Simulation summary

When Y2WO6 (P212121) is calculated with r2SCAN, Reuss's bound at 300 K, the Reuss bulk modulus at 300 K by r2SCAN is 142.9 GPa.